Simulation summary

crystal  system  theory  remark  log10 of the Eyring rate per bond in s⁻¹ (80 °C, 1 mol/L of etchant)
the aqueous cleavage of the Si-Si bond of Si(OH)3-SiH2F (a cluster model of silicon) by HF  3 further explicit waters, etchant at 1 mol/L, associative path  ωB97M-V/C-PCM//B3LYP-D4  this method missed its lab check; the change with temperature is unreliable  -1.3